Computed values

## BaCuAs (I41md), Sb substituting for As, 1 in 10
DFT (PBEsol) results
ΔE_sub: 0.32 eV

## hexagonal BiK3 (P63/mmc, No. 194), (0001)-oriented surface, 5.4 Å thick film
PET-OMAD-S (machine-learned potential) results
surface energy γ: 0.17 J/m2

## Y2InSn2 intermetallic (P4/mbm, No. 127)
HSE06 hybrid DFT results
remark: doubtful: it includes the strain energy of another functional's geometry
formation energy from the elements: -0.67 eV/atom

## Ta3Al2C (P4132), Si substituting for C, 1 in 4
DFT-LDA results
ΔE_sub: 2.77 eV

## CaZn2Sb2 (calcium zinc antimonide) (P-3m1, No. 164)
DFT (PBEsol) results
average DOS within approximately ±0.2 eV of the Fermi level: 0.050 states/eV per atom

## Ta2Nb2V3C7 (R-3m), Si substituting for C (next to 6 V), 4.76% Si
r2SCAN+SOC results
average DOS within approximately ±0.4 eV of the Fermi level: 0.473 states/eV per atom

## TaNbN2 (P-62m), (10-10) surface, 14.6 Å film
DFT (PBEsol) results
average DOS within approximately ±0.2 eV of the Fermi level: 0.333 states/eV per atom

## Cr12Pd3Rh intermetallic (Fm-3, No. 202)
r2SCAN meta-GGA results
average DOS within approximately ±0.4 eV of the Fermi level: 1.252 states/eV per atom
enthalpy of mixing ΔH_mix from the Pm-3n end members Cr3Rh and Cr3Pd: -2.541 meV per atom